DFT results

4H-SiC, complex formed by F at the C position and a C-on-Si antisite, 4H polytype, charge +2, spin 1/2, on the hexagonal site of Si and the quasi-cubic site of C, about Cs symmetry, nucleus: Si with 4 C at 1.88 to 1.93 Å, 3.03 Å from the atom with the most spin, mean of 2 alike
functional: DD-PBE0 on HSE06 geometries
net spin on the atom (in its Voronoi cell): 0.017 electrons